Compound; Case; Functional; Remark; 0 K bond dissociation energy [eV]
gas-phase dissociation Al(OMe) → Al + OCH3; -; r2SCAN-D4//ωB97X-D3(BJ); not checked against measurements; 4.80
gas-phase dissociation C5Me5H → C5Me5 + H; parent molecule: pentamethylcyclopentadiene; r2SCAN-D4//ωB97X-D3(BJ); not checked against measurements; 3.06
MoF4(NH2) + F channel of gas-phase MoF5(NH2) dissociation; -; PBE0-D3(BJ)//ωB97X-D3(BJ); not checked against measurements; 3.10
gas-phase dissociation GaMe(NH2) → GaMe + NH2; -; CCSD(T)//ωB97X-D3(BJ); not checked against measurements; 2.10
gas-phase dissociation SeH(OiPr) → SeH + OiPr; -; ωB97M-V//ωB97X-D3(BJ); not checked against measurements; 2.15
unimolecular gas-phase decomposition of Te(NH2)2 to Te(NH2) + NH2; -; CCSD(T)//ωB97X-D3(BJ); not checked against measurements; 2.33
gas-phase dissociation TeH(NEtMe) → TeH + NEtMe; -; r2SCAN-D4//ωB97X-D3(BJ); not checked against measurements; 1.43
the gas-phase dissociation Si(OH) → Si + OH; -; B2GP-PLYP-D3(BJ)//ωB97X-D3(BJ); not checked against measurements; 5.02
gas-phase dissociation InMe3(CO) → InMe3 + CO; -; CCSD(T)//ωB97X-D3(BJ); not checked against measurements; 0.18
unimolecular gas-phase decomposition of Hf(NH3) to Hf + NH3; -; ωB97M-V//ωB97X-D3(BJ); "not checked against measurements; an atom's spin-orbit lowering may be too small"; 0.52
gas-phase dissociation MoCl4(OtBu) → MoCl3(OtBu) + Cl; -; PBE0-D3(BJ)//ωB97X-D3(BJ); not checked against measurements; 2.41
gas-phase dissociation SnH2(vinyl) → SnH2 + C2H3; -; CCSD(T)//ωB97X-D3(BJ); not checked against measurements; 2.06
unimolecular gas-phase decomposition of RhH(PF3)2 to RhH(PF3) + PF3; -; ωB97M-V//ωB97X-D3(BJ); not checked against measurements; 1.45
the gas-phase dissociation SiOCl(OH) → SiCl(OH) + O; -; r2SCAN-D4//ωB97X-D3(BJ); not checked against measurements; 5.70
the gas-phase dissociation BCl2(OPh) → BCl2 + OPh; -; PBE0-D3(BJ)//ωB97X-D3(BJ); not checked against measurements; 4.74
SiFBr2 + F channel of gas-phase SiF2Br2 dissociation; -; r2SCAN-D4//ωB97X-D3(BJ); not checked against measurements; 6.44